NaLiBe2Sb2 in P-3m1 | DFT-PBEsol | calculated density 4.161 g/cm^3 | average nearest-neighbor distance 2.629 angstrom | cell length a 4.130 angstrom | c 7.875 angstrom | mean Sb-site bond distance (CN = 3) 2.479 angstrom
IrZrP in P6̄2m | DFT-PBEsol | lowest optical phonon frequency at Γ (imaginary shown as negative) 66.47 cm-1
MAX-phase V₂CGe | DFT-r2SCAN | cell length a 3.001 angstrom | c 12.03 angstrom | calculated density 6.599 g/cm^3 | average nearest-neighbor distance 2.177 angstrom [experiment: a = 3, c = 12.25 Å (MAX phase), density 6.49 g/cm³ (theoretical density from lattice parameters)]
famatinite (Cu₃SbS₄), +1.6% isotropic strain within the (100) plane | TM | DOS within ~0.2 eV of EF 0.179 states/eV per atom